Computed values

According to an independent-particle absorption spectrum (r2SCAN+rVV10, shifted to HSE06's gap), Ba2S3 (space group Ibam) has an electronic contribution to the relative permittivity at the independent-particle level of 4.32, an Abbe's number of 14.9, a difference in optical absorption threshold between polarizations of 0.56 eV and a calculated absorption onset relative to the band gap of 0.25 eV. At the r2SCAN with independent particles and HSE06's gap level, strontium nitride chloride (Sr2NCl) (space group R-3m) shows an electronic contribution to the relative permittivity at the independent-particle level of 4.20, an Abbe's number of 11.6, a difference in optical absorption threshold between polarizations of 0.02 eV, a maximum theoretical power conversion efficiency (PCE) of a solar absorber layer 500 nm thick of 5.2 % and an abs. coeff. (589 nm) of 0.00 per μm. At the an independent-particle absorption spectrum (r2SCAN+rVV10, shifted to HSE06's gap) level, Mg2P2Se6 (space group R-3) shows an electronic contribution to the relative permittivity at the independent-particle level of 6.36, a long-wavelength birefringence in the independent-particle approximation of 0.343, a n(0) (IPA) of 2.52, an Abbe's number of 12.4, a difference in optical absorption threshold between polarizations of 0.18 eV and a calculated absorption onset relative to the band gap of 0.42 eV. According to r2SCAN with independent particles and HSE06's gap, NbS2ICl (space group P-1) (gap: HSE06, wavelength: 1550, thickness: 500) has an electronic contribution to the relative permittivity at the independent-particle level of 6.35. At the r2SCAN with independent particles and HSE06's gap level, HfAc2CaS6 (space group P21/c) shows an electronic contribution to the relative permittivity at the independent-particle level of 5.89, an Abbe's number of 13.0, a difference in optical absorption threshold between polarizations of 0.23 eV, a maximum theoretical power conversion efficiency (PCE) of a solar absorber layer 500 nm thick of 2.3 % and an abs. coeff. (589 nm) of 0.00 per μm. At the r2SCAN+rVV10 with independent particles and r2SCAN+rVV10's gap level, chalcopyrite LiInTe2 (space group I-42d) shows an electronic contribution to the relative permittivity at the independent-particle level of 7.02 and a difference in optical absorption threshold between polarizations of 0.08 eV. At the r2SCAN+rVV10 with independent particles and r2SCAN+rVV10's gap level, ordered In0.2Ga0.4Al0.4Sb (space group R3m) shows an electronic contribution to the relative permittivity at the independent-particle level of 13.62 and a difference in optical absorption threshold between polarizations of 0.03 eV. At the r2SCAN+rVV10 with independent particles and HSE06's gap level, gallium antimonate (GaSbO4) (space group Cmmm) shows an electronic contribution to the relative permittivity at the independent-particle level of 3.76, an Abbe's number of 37.1, a difference in optical absorption threshold between polarizations of 0.78 eV, a maximum theoretical power conversion efficiency (PCE) of a solar absorber layer 500 nm thick of 0.2 % and an abs. coeff. (589 nm) of 0.00 per μm.